Computed values

formula & symmetry & functional & result \\
\hline
La3PtIn5 & P-62m & r2SCAN & phonon-limited resistivity at 300 K 78 μΩ cm \\
KSnSb & P6$_{3}$mc & r²SCAN+rVV10 & hole mass in the heaviest direction 1.21 mₑ; holes' distance to the next band at their edge 0.73 eV; electrons' least distance to the next band, among the states near their edge 0.49 eV; holes' least distance to the next band, among the states near their edge 0.59 eV; mean mass of the heavier carrier 0.34 mₑ; contrast between the electrons' and the holes' directions 20.1 \\
CaTh(PO$_{4}$)$_{2}$ (calcium thorium phosphate) & Pc & r2SCAN & shear modulus 57 GPa; Young's modulus 145 GPa \\
Cs2LiAlF6 & P-3m1 & r²SCAN+rVV10 & magnetic moment 0.0 μB per atom \\